DFT results

[Boltzmann transport at a constant relaxation time (r2SCAN's bands fitted to HSE06's, with spin-orbit coupling)] HgCd4S5 in I-4, temperature: 600, bands: hse06, doping: 21: doping-optimized n-type power factor at 600 K for a 10 fs scattering time = 4.3 μW/(cm K²), maximum n-type power factor along the best axis at 600 K (τ = 10 fs) = 4.3 μW/(cm K²), n-type power factor anisotropy at 600 K (best-axis peak over worst-axis value at the same doping) = 1.0, Seebeck coefficient at 600 K and a hole concentration of 10²¹ cm⁻³ in the constant relaxation time approximation = 115.4 μV/K, conductivity mass for p-type doping of 10²¹ cm⁻³ at 600 K = 0.89 m₀, Nv*K* (p = 10²¹ cm⁻³, T = 600 K) = 3.7
[Boltzmann transport at a constant relaxation time (r2SCAN's bands fitted to HSE06's, with spin-orbit coupling)] Mg₅CdS₆ in C2/m: doping-optimized n-type power factor at 600 K for a 10 fs scattering time = 20.6 μW/(cm K²), maximum n-type power factor along the best axis at 600 K (τ = 10 fs) = 22.8 μW/(cm K²), p-type power factor maximised over carrier concentration at 600 K for a 10 fs scattering time = 52.1 μW/(cm K²), maximum p-type power factor along the best axis at 600 K (τ = 10 fs) = 64.1 μW/(cm K²), electron transport effective mass at 600 K and a carrier density of 10²¹ cm⁻³ = 0.47 m₀, Seebeck coefficient at 600 K and an electron concentration of 10²¹ cm⁻³ in the constant relaxation time approximation = -43 μV/K
[Boltzmann transport at a constant relaxation time (r2SCAN's bands fitted to HSE06's, with spin-orbit coupling)] Cd₄ZnSe₅ in R3m: doping-optimized n-type power factor at 600 K for a 10 fs scattering time = 3.7 μW/(cm K²), maximum n-type power factor along the best axis at 600 K (τ = 10 fs) = 3.7 μW/(cm K²), p-type power factor maximised over carrier concentration at 600 K for a 10 fs scattering time = 15.6 μW/(cm K²), maximum p-type power factor along the best axis at 600 K (τ = 10 fs) = 18.6 μW/(cm K²), conductivity mass for p-type doping of 10²¹ cm⁻³ at 600 K = 1.24 m₀, Seebeck coefficient at 600 K and a hole concentration of 10²¹ cm⁻³ in the constant relaxation time approximation = 84.2 μV/K